{"compound": "HfZr3Si4", "space_group": "Pmma, no. 51", "method": "MACE-MPA-0 (machine-learned potential)", "formation enthalpy [eV/atom]": -0.54}